Calculated properties

| Formula | Symmetry | System | Functional | Remark | Result |
|---|---|---|---|---|---|
| tetragonal AgMg2AlS4 | I-42m | Ag interstitial migration, ion charge: 1, path: the easiest | r2SCAN on a learned potential's paths | - | activation barrier for hopping 0.21 eV |
| rutile GeO2 | - | Hf interstitial migration, net charge +4 | DFT (r2SCAN) | In r2SCAN a form with the displaced host atom further from the guest, or the host further rearranged, lies up to 0.7 eV below the lowest compact form | migration barrier along [0 0 1] 1.89 eV; 3D migration energy E_m (upper bound) 1.97 eV |
| rock-salt MgO | - | B interstitial migration, triply positive | hybrid DFT (HSE06) | this method missed its lab check | migration energy for three-dimensional diffusion 2.60 eV |
| zinc-blende BAs | - | Ta interstitial migration, singly positive | DFT (r2SCAN) | this method missed its lab check | migration energy for three-dimensional diffusion 3.12 eV |
| fluorite-type CaF2 | - | diffusion of the Cu_Ca-V_Ca complex, doubly negative, unpaired electrons: 1 | DFT (r2SCAN) | - | migration barrier in all three dimensions 1.78 eV; maximum E_saddle among steps that move the dopant 1.41 eV |
| bulk 2H-WSe2 | - | N interstitial migration, net charge 0, unpaired electrons: 1 | hybrid DFT (HSE06) | - | migration energy in the (0 0 1) plane 2.16 eV |
| GaP | - | S migration by the vacancy mechanism, zinc-blende, on P's site, paired with a vacancy of P, charge -2 | DFT (r2SCAN) | this method missed its lab check | migration energy for three-dimensional diffusion 3.03 eV |
| β-Ga2O3 | - | diffusion of the In_Ga-V_Ga complex, triply negative | RPA+ on HSE06's orbitals | The r2SCAN search in the smaller supercell gave a path whose top lies 0.4 eV above this path's highest saddle in that same cell; this method missed its lab check | migration barrier along [0 1 0] 1.86 eV |